First-principles data

formula  space group  case  observed  functional  mean-field Néel temperature T_N from HSE06 energy mapping [K]  Curie-Weiss temperature from HSE06 energy mapping [K]  width of the magnon spectrum from mapping HSE06 energies of magnetic orders onto a spin model [meV]  HSE06 magnon velocity vm by the energy-mapping method [km s⁻¹]
tetragonal FeRuO4  I41md  transition: Néel  -  HSE06 fit to orders  711  -1065  123  35.2
monoclinic Ba2Mn2O5  C2  transition: Néel  -  HSE06 fit to orders  382  -207  62  11.2
grattarolaite (Fe3O3(PO4))  -  transition: Néel  -  HSE06 fit to orders  482  -812  62  21.5
monoclinic Ti2RuO6  P21/c  transition: Néel  -  HSE06 fit to orders  443  -532  117  44.0
tetragonal MgOs2O6  P42/mnm  transition: Néel  -  HSE06 fit to orders  1328  -1716  226  75.2
NiAs-type MnO  P63/mmc  transition: Néel  MnO (fcc, Fm-3m): Curie-Weiss temperature = -610 K  HSE06 fit to orders  329  -888  59  24.2
tetragonal BaSr2Tc3O9  I4/mmm  transition: Néel  -  HSE06 fit to orders  1356  -1827  254  83.6
cubic Ni7O8  Fm-3m  transition: Néel  -  HSE06 fit to orders  403  -397  108  36.6